Calculated properties

| Compound | Space group | Functional | Remark | ΔEf [eV atom⁻¹] |
|---|---|---|---|---|
| CaMnCl₆ | C2 | r2SCAN+rVV10 | - | -1.79 |
| Hf₃C₂N | P3̄m1 | r²SCAN | - | -1.46 |
| Na₃Ba₂CaSb₂Bi | Amm2 | PET-OMAD-S+D3(BJ) (machine-learned potential) | - | -0.85 |
| Sr₈Pd₅Au | I4̄ | PBEsol | - | -0.48 |
| La5ScAs2S | Cm | r²SCAN | - | -1.21 |
| PtAg₈ | I4/mmm | r2SCAN+SOC | doubtful: it includes the strain energy of another functional's geometry | -0.01 |
| Co2NiPt3Si6 | Pm | BEEF-vdW | - | -0.47 |
| Ti₂NbSb | P4/mmm | MACE-MPA-0 (machine-learned potential) | - | -0.33 |
| BaPtAuBi₂ | P2₁/m | HSE06 | doubtful: it includes the strain energy of another functional's geometry | -0.69 |
| Pb₄Sn₄SeS₅Te₂ | Fmm2 | PBEsol | - | -0.42 |
| Sn₅STe₄ | R3̄m | LDA | doubtful: it includes the strain energy of another functional's geometry | -0.28 |
| LaPtInGa₂ | P4/nmm | HSE06 | doubtful: it includes the strain energy of another functional's geometry | -0.90 |
| Tl₅BiTe₄ | C2/m | r²SCAN | - | -0.32 |
| TiRhPtAu | I4̄m2 | vdW-DF3-opt1 | doubtful: it includes the strain energy of another functional's geometry | -0.62 |
| Sr₄SnS₅ | I4/m | vdW-DF2 | - | -2.24 |
| ZrW₂MoS₈ | Pmm2 | rev-vdW-DF2 | - | -1.05 |
| Zr₃Pt₂NiGe₃ | Imm2 | PBEsol | - | -0.95 |
| Ba₅Ga₂Al₃Sn | P6̄m2 | PBEsol | - | -0.48 |
| Zn₂SnO₄ | Cmmm | r²SCAN | - | -1.71 |
| Ba₂Zn₆In | P3̄m1 | SCAN+rVV10 | doubtful: it includes the strain energy of another functional's geometry | -0.21 |
| YNi6Ge6 | P6/mmm | HSE06 | doubtful: it includes the strain energy of another functional's geometry | -0.42 |
| Si₆CSn₄Ge | P1 | PBEsol | - | 0.24 |
| Pd₂CuIn | I4/mmm | r2SCAN+SOC | - | -0.44 |
| Ni2Zn2Ge | P-3m1 | MACE-MPA-0 (machine-learned potential) | - | -0.23 |
| Ti₃MoC₃N | R3m | HSE06 | doubtful: it includes the strain energy of another functional's geometry | -0.99 |
| Ga₂Si₂O₇ | P2₁/c | r²SCAN | - | -2.56 |
| ε1-Cu3Ge | Pmmn | r2SCAN+D3(BJ) | doubtful: it includes the strain energy of another functional's geometry | 0.00 |
| Y₃MoC₃ | Cmcm | optB86b-vdW | doubtful: it includes the strain energy of another functional's geometry | -0.44 |
| Ta2Pt3S2Se8 | C2/m | N12 | doubtful: it includes the strain energy of another functional's geometry | -0.47 |
| LaSc₅Rh₄ | P4/mmm | optB88-vdW | doubtful: it includes the strain energy of another functional's geometry | -0.85 |
| Ni₃Al₂ | Fdd2 | SOGGA | doubtful: it includes the strain energy of another functional's geometry | -0.53 |
| Ir₇NiSn₄ | C2/m | N12 | doubtful: it includes the strain energy of another functional's geometry | -0.16 |